Computed values

MoCu in Pm-3m was studied in HSE06 (remark: doubtful: it includes the strain energy of another functional's geometry), where its relative total energy (Pmma phase taken as zero) equals 309.1 meV per atom. MnFe in #166 was studied in LDA (VWN) (remark: not the ground state; doubtful: it includes the strain energy of another functional's geometry), where its relative total energy (Pmma phase taken as zero) equals 98.96 meV per atom. Within WC, AgMo in #221 (remark: doubtful: it includes the strain energy of another functional's geometry) is found to have a relative total energy (Pmma phase taken as zero) of 460.5 meV per atom. Within LAK, B2 PtTi in #221 (remark: doubtful: it includes the strain energy of another functional's geometry) is found to have a relative total energy (Pmma phase taken as zero) of 152.9 meV per atom. NiIn5 in P4/mmm was studied in LDA (remark: doubtful: it includes the strain energy of another functional's geometry), where its relative total energy (Pmma phase taken as zero) equals 61.99 meV per atom.